Relaxed structures from a DFT study of B on Ga's site next to interstitial N in GaN (P63mc)

They can include metastable forms, forms that only their symmetry keeps from distorting, and reference structures, such as a clean host or a free molecule. Many lattices were held, and may come from another functional. Learned potentials proposed many of the starting structures, and made any amorphous part.

A supercell with the defect (1 B, 35 Ga and 37 N atoms, charge +1, net moment 2 μB), relaxed in r2SCAN:
73
Lattice="-7.9599 2.7574 5.1846 7.9599 -2.7574 5.1846 4.7759 8.2721 5.1846" pbc="T T T"
N -0.003 1.86 1.879
Ga -1.561 0.903 2.497
Ga 1.558 0.946 2.592
N -1.519 0.878 4.432
N -3.181 3.654 4.54
N 1.591 0.92 4.554
N 4.777 0.966 4.6
N 0.001 3.643 4.568
N 3.182 3.688 4.556
Ga -3.096 1.791 4.958
Ga 4.811 -0.937 5.051
Ga 3.196 7.365 5.095
Ga -0.01 1.8 5.222
Ga 3.158 1.856 5.216
Ga 6.393 1.853 5.212
Ga -1.592 4.579 5.182
Ga 1.585 4.594 5.194
Ga 4.777 4.595 5.201
N -2.549 1.476 6.945
N 4.807 -0.932 7.049
N -1.61 4.589 7.141
N 7.951 4.621 7.139
N -4.838 4.679 7.142
N 3.15 7.344 7.059
N 6.28 7.375 7.142
N -0.11 1.653 7.225
N 3.161 1.832 7.157
N 6.372 1.841 7.156
N 1.548 4.549 7.15
N 4.764 4.59 7.154
N 0.004 7.332 7.154
N -3.548 2.056 7.474
Ga 4.775 0.908 7.734
Ga 0.035 9.179 7.734
B -1.342 0.779 7.765
Ga 1.599 0.88 7.802
Ga 7.97 0.929 7.78
Ga -0.051 3.599 7.786
Ga 3.167 3.67 7.792
Ga 6.356 3.664 7.792
Ga 9.587 3.777 7.785
Ga 1.589 6.41 7.779
Ga 4.702 6.436 7.774
Ga -4.81 6.514 7.788
Ga -1.587 6.45 7.79
Ga -3.246 3.949 7.885
Ga 7.702 6.358 7.882
N -1.55 0.897 9.4
N 1.611 0.906 9.741
N 0.001 3.68 9.727
N 3.185 3.673 9.74
N 6.366 3.664 9.743
N 9.55 3.677 9.724
N -1.583 6.441 9.742
N 4.77 6.434 9.738
N -3.156 9.182 9.735
N 0.032 9.196 9.724
N 7.931 6.406 9.779
N 1.623 6.45 9.751
Ga -0.008 1.824 10.285
Ga 3.184 1.837 10.373
Ga 1.595 4.602 10.372
Ga 4.774 4.593 10.375
Ga 7.96 4.563 10.396
Ga 0.014 7.356 10.366
Ga 3.211 7.378 10.409
Ga 6.354 7.359 10.396
Ga -1.576 10.107 10.375
N 4.773 4.614 12.33
N 1.581 4.683 12.328
N 6.404 7.335 12.332
N 3.291 7.543 12.41
Ga 4.817 6.446 12.98

A supercell with the defect (1 B, 35 Ga and 37 N atoms, charge +1, net moment 2 μB), relaxed in HSE06:
73
Lattice="-7.9599 2.7574 5.1846 7.9599 -2.7574 5.1846 4.7759 8.2721 5.1846" pbc="T T T"
N -0.003 1.858 1.88
Ga -1.56 0.902 2.498
Ga 1.558 0.946 2.592
N -1.524 0.881 4.434
N -3.18 3.656 4.539
N 1.59 0.92 4.556
N 4.776 0.965 4.598
N -0.001 3.643 4.569
N 3.181 3.688 4.556
Ga -3.101 1.794 4.941
Ga 4.81 -0.936 5.052
Ga 3.196 7.362 5.094
Ga -0.013 1.8 5.222
Ga 3.157 1.856 5.215
Ga 6.392 1.853 5.21
Ga -1.593 4.581 5.183
Ga 1.585 4.593 5.194
Ga 4.777 4.595 5.2
N -2.542 1.474 6.955
N 4.807 -0.932 7.053
N -1.612 4.589 7.144
N 7.95 4.621 7.142
N -4.835 4.677 7.144
N 3.151 7.344 7.06
N 6.283 7.373 7.144
N -0.109 1.652 7.227
N 3.16 1.831 7.156
N 6.372 1.841 7.155
N 1.548 4.55 7.151
N 4.763 4.59 7.154
N 0.004 7.332 7.153
N -3.54 2.05 7.468
Ga 4.775 0.911 7.73
Ga 0.033 9.177 7.73
B -1.339 0.777 7.77
Ga 1.598 0.879 7.801
Ga 7.968 0.928 7.779
Ga -0.052 3.602 7.787
Ga 3.167 3.669 7.791
Ga 6.355 3.663 7.791
Ga 9.584 3.775 7.786
Ga 1.589 6.411 7.778
Ga 4.703 6.435 7.773
Ga -4.809 6.512 7.787
Ga -1.587 6.452 7.789
Ga -3.245 3.949 7.885
Ga 7.703 6.356 7.882
N -1.547 0.896 9.403
N 1.613 0.906 9.741
N 0.001 3.681 9.728
N 3.185 3.673 9.741
N 6.366 3.665 9.743
N 9.549 3.676 9.725
N -1.582 6.441 9.742
N 4.769 6.435 9.739
N -3.155 9.181 9.735
N 0.031 9.195 9.724
N 7.931 6.407 9.777
N 1.622 6.451 9.752
Ga -0.004 1.825 10.284
Ga 3.183 1.838 10.373
Ga 1.595 4.603 10.371
Ga 4.773 4.595 10.374
Ga 7.96 4.564 10.394
Ga 0.014 7.357 10.366
Ga 3.211 7.381 10.408
Ga 6.354 7.359 10.395
Ga -1.577 10.107 10.375
N 4.773 4.615 12.331
N 1.581 4.681 12.329
N 6.403 7.335 12.332
N 3.291 7.543 12.413
Ga 4.816 6.447 12.98

A supercell with the defect (1 B, 35 Ga and 37 N atoms, charge +1, net moment 2 μB), relaxed in PBEsol:
73
Lattice="-7.9599 2.7574 5.1846 7.9599 -2.7574 5.1846 4.7759 8.2721 5.1846" pbc="T T T"
N -0.005 1.86 1.879
Ga -1.564 0.904 2.497
Ga 1.556 0.948 2.593
N -1.518 0.877 4.434
N -3.181 3.653 4.54
N 1.591 0.921 4.554
N 4.777 0.969 4.601
N 0.001 3.643 4.568
N 3.182 3.688 4.556
Ga 4.812 -0.937 5.042
Ga -3.095 1.79 4.962
Ga 3.196 7.365 5.094
Ga -0.01 1.801 5.224
Ga 3.157 1.857 5.216
Ga 6.394 1.854 5.212
Ga -1.593 4.579 5.183
Ga 1.585 4.594 5.194
Ga 4.777 4.595 5.201
N 4.807 -0.932 7.045
N -2.543 1.474 6.95
N -1.612 4.588 7.142
N 7.951 4.623 7.14
N -4.841 4.679 7.141
N 3.149 7.344 7.059
N 6.279 7.377 7.141
N -0.109 1.652 7.225
N 3.162 1.832 7.157
N 6.372 1.842 7.156
N 1.548 4.549 7.15
N 4.763 4.59 7.154
N 0.004 7.331 7.154
N -3.543 2.053 7.486
Ga 4.776 0.907 7.733
Ga 0.037 9.179 7.733
B -1.342 0.78 7.763
Ga 1.6 0.88 7.802
Ga 7.969 0.93 7.78
Ga -0.052 3.6 7.786
Ga 3.167 3.67 7.792
Ga 6.356 3.665 7.792
Ga 9.586 3.777 7.785
Ga -1.588 6.449 7.791
Ga 1.588 6.41 7.78
Ga 4.702 6.435 7.774
Ga -4.81 6.515 7.789
Ga -3.249 3.95 7.884
Ga 7.701 6.36 7.881
N -1.547 0.896 9.395
N 1.611 0.906 9.741
N 0.001 3.681 9.727
N 3.185 3.673 9.74
N 6.366 3.663 9.743
N 9.55 3.677 9.724
N -1.582 6.442 9.742
N 4.77 6.434 9.738
N -3.155 9.181 9.735
N 0.033 9.196 9.724
N 1.623 6.45 9.751
N 7.929 6.405 9.78
Ga -0.008 1.824 10.284
Ga 3.184 1.836 10.373
Ga 1.595 4.601 10.372
Ga 4.774 4.593 10.375
Ga 7.96 4.562 10.396
Ga 0.014 7.357 10.367
Ga 3.21 7.377 10.411
Ga 6.353 7.36 10.396
Ga -1.576 10.107 10.375
N 4.773 4.613 12.33
N 1.58 4.683 12.328
N 6.404 7.335 12.332
N 3.292 7.543 12.41
Ga 4.818 6.444 12.98

A supercell with the defect (1 B, 35 Ga and 37 N atoms, charge +1, net moment 2 μB), relaxed in RPBE:
73
Lattice="-7.9599 2.7574 5.1846 7.9599 -2.7574 5.1846 4.7759 8.2721 5.1846" pbc="T T T"
N -0.005 1.862 1.877
Ga -1.563 0.904 2.495
Ga 1.555 0.948 2.594
N -1.517 0.876 4.431
N -3.182 3.654 4.54
N 1.591 0.921 4.555
N 4.779 0.967 4.602
N 0.002 3.641 4.569
N 3.183 3.688 4.556
Ga 4.815 -0.939 5.04
Ga -3.096 1.791 4.962
Ga 3.197 7.367 5.092
Ga -0.011 1.8 5.228
Ga 3.157 1.856 5.217
Ga 6.396 1.854 5.213
Ga -1.592 4.578 5.181
Ga 1.586 4.594 5.195
Ga 4.778 4.594 5.202
N -2.543 1.474 6.95
N 4.808 -0.932 7.041
N -1.609 4.587 7.139
N 7.952 4.621 7.137
N -4.843 4.682 7.141
N 3.146 7.344 7.056
N 6.276 7.378 7.141
N -0.114 1.649 7.229
N 3.16 1.831 7.158
N 6.372 1.84 7.158
N 1.546 4.546 7.151
N 4.764 4.59 7.155
N 0.005 7.33 7.156
N -3.55 2.057 7.478
Ga 4.775 0.906 7.732
Ga 0.039 9.179 7.733
B -1.343 0.78 7.768
Ga 1.6 0.88 7.803
Ga 7.97 0.93 7.782
Ga -0.053 3.595 7.784
Ga 3.167 3.669 7.792
Ga 6.358 3.664 7.792
Ga 9.589 3.782 7.783
Ga -1.587 6.449 7.79
Ga 1.589 6.407 7.781
Ga 4.698 6.436 7.775
Ga -4.812 6.518 7.789
Ga -3.248 3.957 7.885
Ga 7.696 6.356 7.881
N -1.549 0.897 9.388
N 1.611 0.906 9.742
N 0.002 3.68 9.726
N 3.186 3.673 9.74
N 6.367 3.663 9.743
N 9.551 3.676 9.724
N -1.582 6.441 9.742
N 4.77 6.434 9.739
N -3.155 9.181 9.736
N 0.032 9.196 9.725
N 1.626 6.45 9.752
N 7.931 6.404 9.781
Ga -0.01 1.823 10.283
Ga 3.184 1.836 10.373
Ga 1.596 4.6 10.372
Ga 4.775 4.593 10.374
Ga 7.961 4.561 10.397
Ga 0.015 7.357 10.364
Ga 3.211 7.378 10.415
Ga 6.354 7.36 10.396
Ga -1.575 10.107 10.375
N 4.773 4.613 12.329
N 1.579 4.687 12.328
N 6.406 7.334 12.332
N 3.293 7.549 12.415
Ga 4.818 6.444 12.981
